First-principles data

GGA-PBEsol run on MgZnGa (space group P-6m2, No. 187), point defect Ag_Zn, substituted fraction x = 1/12 finished: near-Fermi-level density of states (DOS, window half-width ≈ 0.4 eV) = 0.304 states/eV per atom
MS-B86bl run on BaMg11Zn (space group C2/m), neutral Ba vacancy, 52-atom cell finished: near-Fermi-level density of states (DOS, window half-width ≈ 0.4 eV) = 0.457 states/eV per atom
r²SCAN+SOC run on Ti2MoPt (space group P4/mmm, No. 123) finished: near-Fermi-level density of states (DOS, window half-width ≈ 0.4 eV) = 0.669 states/eV per atom
r²SCAN run on Ag4In (space group I4/m) finished: near-Fermi-level density of states (DOS, window half-width ≈ 0.4 eV) = 0.275 states/eV per atom